Calculated properties

Within r²SCAN, ScPdAl2 (Cmcm) is found to have an interband ε2 (3 eV) of 11 and an interband ε2 (5 eV) of 11. Within r2SCAN+rVV10, C<sub>10</sub>H<sub>4</sub>N<sub>4</sub>S<sub>2</sub> (P2<sub>1</sub>/c, #14) is found to have a volume of 11 Å³/atom.